trigonal WMoSTe₃ (space group P3m1, trigonal) by rev-vdW-DF2 → calculated direct band gap 0.426 eV
Cd6SSe4Te (space group P3m1) by DFT-HSE06 → calculated direct band gap 0.838 eV
YInN2 (space group P4/mmm), +2% uniaxial strain along [110] by LAK (remark: doubtful: the gap is so narrow that the bands may be crossed or inverted) → calculated direct band gap 0.109 eV
tetragonal lead titanium oxide (space group P4mm, tetragonal) by HSEsol → calculated direct band gap 3.522 eV